* PbSnBi₂ (space group R3m, rhombohedral), at 2 GPa: DFT (LDA) a 4.205 angstrom, mass per unit volume 10.32 g/cm³, mean nearest-neighbor separation 3.089 angstrom, min. Bi–1NN distance 3.077 angstrom, distance from bismuth to the furthest atom in its first coordination sphere 3.184 angstrom, volume strain ε_V -3.709 %
* InGa₅N₆ (space group R3, rhombohedral): HSE06@PBE theoretical E_g^dir 2.335 eV
* zabuyelite (lithium carbonate), -1.5% biaxial strain in the (100) plane: DFT-PBE static dielectric constant κ 5.4; vs experiment: unstrained Li2CO3 (monoclinic, C2/c): static permittivity 4.9 (at 166 kHz)
* Sc₂InGa₃N₆ (space group Amm2, orthorhombic): DFT (LDA) (remark: doubtful: it includes the strain energy of another functional's geometry) E_f -0.86 eV atom⁻¹